Na3La2YSe6 (C2/m) was studied in r2SCAN+SOC, where its magnitude of the valence-band spin splitting equals 0.00 meV, its valence-band spin-splitting coefficient α equals 0.00 eV Å, its CB spin splitting equals 0.00 meV and its spin-splitting parameter α of the conduction band equals 0.00 eV Å.

AgNH3Br (P21/m, No. 11) was studied in r2SCAN+SOC, where its magnitude of the valence-band spin splitting equals 0.00 meV, its valence-band spin-splitting coefficient α equals 0.00 eV Å, its CB spin splitting equals 0.00 meV and its spin-splitting parameter α of the conduction band equals 0.00 eV Å.

Within r2SCAN+SOC, ZnCs4Sb2 (R-3m, No. 166) is found to have a magnitude of the valence-band spin splitting of 0.00 meV, a valence-band spin-splitting coefficient α of 0.00 eV Å, a CB spin splitting of 0.00 meV and a spin-splitting parameter α of the conduction band of 0.00 eV Å.

Within r2SCAN+SOC, C22H12S2 (P1, No. 1) is found to have a magnitude of the valence-band spin splitting of 0.00 meV and a CB spin splitting of 0.00 meV.

Within r2SCAN+SOC, InLa2SbO7 (Imma, No. 74) is found to have a magnitude of the valence-band spin splitting of 0.00 meV, a valence-band spin-splitting coefficient α of 0.00 eV Å, a CB spin splitting of 0.00 meV and a spin-splitting parameter α of the conduction band of 0.00 eV Å.

Within r2SCAN+SOC, Bi2Se2S (Pnma, No. 62) is found to have a magnitude of the valence-band spin splitting of 0.00 meV, a valence-band spin-splitting coefficient α of 0.00 eV Å, a CB spin splitting of 0.00 meV and a spin-splitting parameter α of the conduction band of 0.00 eV Å.

Bi2Se2IBr (P3m1, No. 156) was studied in r2SCAN+SOC, where its magnitude of the valence-band spin splitting equals 110 meV, its CB spin splitting equals 260 meV and its spin-splitting parameter α of the conduction band equals 2.1 eV Å.

Within r2SCAN+SOC, Rb3AcU2O9 (P-3m1) is found to have a magnitude of the valence-band spin splitting of 0.00 meV, a valence-band spin-splitting coefficient α of 0.00 eV Å, a CB spin splitting of 0.00 meV and a spin-splitting parameter α of the conduction band of 0.00 eV Å.

TaLaON2 (Pmc21, No. 26) was studied in r2SCAN+SOC, where its magnitude of the valence-band spin splitting equals 0.00 meV, its CB spin splitting equals 35 meV and its spin-splitting parameter α of the conduction band equals 0.55 eV Å.

Ra2CsI5 (Immm, No. 71) was studied in r2SCAN+SOC, where its magnitude of the valence-band spin splitting equals 0.00 meV, its valence-band spin-splitting coefficient α equals 0.00 eV Å, its CB spin splitting equals 0.00 meV and its spin-splitting parameter α of the conduction band equals 0.00 eV Å.

Within r2SCAN+SOC, thoreaulite (Ta2SnO6) is found to have a magnitude of the valence-band spin splitting of 0.00 meV, a valence-band spin-splitting coefficient α of 0.00 eV Å, a CB spin splitting of 0.00 meV and a spin-splitting parameter α of the conduction band of 0.00 eV Å.

Within r2SCAN+SOC, WCePbO6 (P-31c, No. 163) is found to have a magnitude of the valence-band spin splitting of 0.00 meV, a valence-band spin-splitting coefficient α of 0.00 eV Å, a CB spin splitting of 0.00 meV and a spin-splitting parameter α of the conduction band of 0.00 eV Å.

RhTlCl6 (C2, No. 5) was studied in r2SCAN+SOC, where its magnitude of the valence-band spin splitting equals 10 meV, its CB spin splitting equals 0.00 meV and its spin-splitting parameter α of the conduction band equals 0.05 eV Å.

Na2CoGaO4 (R-3m) was studied in r2SCAN+SOC, where its magnitude of the valence-band spin splitting equals 0.00 meV, its valence-band spin-splitting coefficient α equals 0.00 eV Å, its CB spin splitting equals 0.00 meV and its spin-splitting parameter α of the conduction band equals 0.00 eV Å.

Within r2SCAN+SOC, Sr3LaBi3 (P213) is found to have a magnitude of the valence-band spin splitting of 0.00 meV and a CB spin splitting of 0.00 meV.

Within r2SCAN+SOC, ScYO2Te (P21/m, No. 11) is found to have a magnitude of the valence-band spin splitting of 0.00 meV, a valence-band spin-splitting coefficient α of 0.00 eV Å, a CB spin splitting of 0.00 meV and a spin-splitting parameter α of the conduction band of 0.00 eV Å.